Calculated properties

FeAsSe in P21/c by r²SCAN => electron density of states mass 2.8 m_e, effective density of conduction states at 300 K 1.2e+20 per cm³, distance to the next conduction band 0.49 eV, hole mass 2.7 m_e, hole density of states mass 4.2 m_e, effective density of valence states at 300 K 2.1e+20 per cm³
CoNi in P-3m1, #164 by r²SCAN => log moment slope with log volume 0.59, hydrostatic bulk modulus 217 GPa
K2Cd2(SO4)3 in P212121 by r²SCAN => energy of formation -1.74 eV per atom
Sc2Te4Y in C2/m, #12 by r2SCAN+rVV10 => mean Bader charge (Y) 1.74 e, mean Bader charge (Sc) 1.64 e, mean Bader charge (Te) -1.25 e
CuReO3F2 in P21/m by r²SCAN => mean Bader charge (Cu) 1.10 e, mean Bader charge (Re) 3.10 e, mean Bader charge (O) -0.93 e, mean Bader charge (F) -0.71 e
K6NaORb in P1, #1 by r²SCAN => energy of formation -0.38 eV per atom
Hf3NTi in Pm-3m, #221 by r²SCAN => colour CIELAB (L*) 73, colour CIELAB (a*) 2, colour CIELAB (b*) 3, colour CIELAB (C*) 4
PdS2Se3Y6 in C2/m, #12 by r²SCAN => field gradient Vzz (S) -0.45 ×10²¹ V/m², field gradient's asymmetry (S) 0.78, quadrupole coupling size (S) 0.747 MHz, highest NQR line (S) 0.410 MHz
B6Co21In2 in Fm-3m, #225 by r²SCAN => log moment slope with log volume 1.50, hydrostatic bulk modulus 207 GPa
Co3Lu in R-3m, #166 by HSE => calculated band gap 0.00 eV
Ra2ScOsO6 in Fm-3m by r²SCAN => mean electron mass 0.75 electron masses
Cs4S4Si in P42/nmc, #137 by r2SCAN + spin-orbit coupling => valence spin splitting 0.00 meV, valence spin splitting coefficient α 0.00 eV Å, conduction spin splitting 0.00 meV, conduction spin splitting coefficient α 0.00 eV Å
AuCl4Fr2 in P4/mmm, #123 by r2SCAN+rVV10 => volume 38.9 Å³ per atom
Al2Y2Zn in C2/m, #12 by r²SCAN => elastic constant (C11) 139 GPa, elastic constant (C12) 43.0 GPa, elastic constant (C13) 31.9 GPa, elastic constant (C22) 134 GPa, elastic constant (C23) 47.1 GPa, elastic constant (C33) 135 GPa
Ir2RhTa in P4/mmm, #123 by r²SCAN => energy of formation -0.72 eV per atom
B2Mo2Ti in P4/mbm, #127 by r²SCAN => plasma frequency 2.98 eV, rms Fermi velocity 4.26 ×10⁵ m/s, resistivity times mean free path 24.6 ×10⁻¹⁶ Ω m², lowest plasma frequency 2.84 eV, highest plasma frequency 3.25 eV, resistivity times mean free path along best axis 22.1 ×10⁻¹⁶ Ω m²
Ge4Rh7Y3 in C2/m, #12 by r²SCAN => energy of formation -0.92 eV per atom
CuInLa2Se5 in Cmc21, #36 by r²SCAN => energy of formation -1.51 eV per atom
LaIrGe2 in Cmcm by r²SCAN (remark: metallic, and in good metals electrons carry most of the heat) => bulk over shear modulus 2.61, longitudinal sound speed 4.25 km/s, transverse sound speed 2.14 km/s, mean sound speed 2.40 km/s, Debye temperature 259 K, minimum lattice thermal conductivity 0.63 W/(m K)
In5S7Tl in P21/m, #11 by r²SCAN => electrons per atom (filled shells, S 3p) 4.6, band centre from the valence band top (filled shells, S 3p) -2.76 eV
AuNiZn in P21/m, #11 by r²SCAN => field gradient Vzz (Ni) 1.39 ×10²¹ V/m², field gradient's asymmetry (Ni) 0.18, quadrupole coupling size (Ni) 5.46 MHz, highest NQR line (Ni) 2.74 MHz, field gradient Vzz (Zn) 2.12 ×10²¹ V/m², field gradient's asymmetry (Zn) 0.47
AgZnAl in P3m1 by r²SCAN => unscreened plasma energy of free electrons 8.00 eV, least unscreened plasma energy over polarisations 7.39 eV, lowest plasmon 11.73 eV, plasmonic quality −ε1/ε2 at 633 nm 1.2, sunlight absorbed by an opaque piece 19 %, daylight through a 10 nm film 17 %
C6H6N4O2 in P-1, #2 by r2SCAN+rVV10 => electrons per atom (filled shells, N 2p) 3.7, band centre from the valence band top (filled shells, N 2p) -4.48 eV
Ca2Ni3Rh in R-3m, #166 by r²SCAN => unscreened plasma energy of free electrons 3.31 eV, least unscreened plasma energy over polarisations 3.08 eV, lowest plasmon 9.34 eV, plasmonic quality −ε1/ε2 at 633 nm 0.47, sunlight absorbed by an opaque piece 37 %, daylight through a 10 nm film 30 %
Ca2Ge3Ir4Zr in P-4m2, #115 by r²SCAN => quadrupole coupling size (Zr) 7.54 MHz, highest NQR line (Zr) 2.26 MHz
P4Rh4Y3 in Immm, #71 by r²SCAN => absorption of a small sphere in water (400 to 700 nm) 13 μm²/μm³, absorption of a small sphere in water (700 to 1350 nm) 6.1 μm²/μm³
Mo3V2W2 in C2/m, #12 by r²SCAN => states at Fermi level with spin-orbit coupling 0.48 per eV per atom
Br6IrLiNa2 in R3, #146 by r2SCAN+rVV10 => nearest neighbours (Ir–Br) 2.51 Å, nearest neighbours (Li–Br) 2.65 Å, nearest neighbours (Na–Br) 2.84 Å
Rh2Si2Y3 in Pbcm, #57 by r²SCAN => elastic constant (C11) 129 GPa, elastic constant (C12) 67.7 GPa, elastic constant (C13) 80.5 GPa, elastic constant (C22) 161 GPa, elastic constant (C23) 82.6 GPa, elastic constant (C33) 176 GPa
CrMo2O8Tl in P-3m1, #164 by r2SCAN+U => energy above hull 6 meV/atom, density 4.69 g/cm³, formation energy with spin-orbit coupling -1.923 eV/atom
Sb2SiZr in Pm, #6 by r²SCAN => elastic constant (C44) 51.5 GPa, elastic constant (C55) 67.9 GPa, elastic constant (C66) 89.2 GPa, elastic constant (C15) 4.2 GPa, elastic constant (C25) -0.8 GPa, elastic constant (C35) 8.2 GPa
S3Zr in P21/m, #11 by GW (G0W0@r2SCAN) => calculated least direct gap 2.34 eV, quasiparticle weight at valence top 0.77, quasiparticle weight at conduction bottom 0.78, calculated band gap with spin-orbit coupling 2.26 eV, calculated least direct gap with spin-orbit coupling 2.33 eV [measured: smallest direct gap 2.57 eV (ZrSe3 type, single crystal, E perpendicular to b, optical absorption), optical gap 2.2 eV (ZrSe3 type, optical absorption)]